Computed values

- 2H-MoSe2 (P63/mmc) with Ge on 2.08% of the Se sites (6.7×10²⁰ cm⁻³), bulk layered crystal, periodic array of neutral dopants, at the undoped r2SCAN+rVV10 lattice, no spin-orbit coupling: r2SCAN on r2SCAN+rVV10 geometries (remark: not checked against measurements) energy of the conduction valley at 0.25 along K→H above the CBM, undoped host 0.179 eV, doping-induced change in the energy of the conduction valley at 0.25 of the way along K→H relative to the CBM -0.003 eV, depth of the valence valley at K below the valence band edge in the undoped host 0.322 eV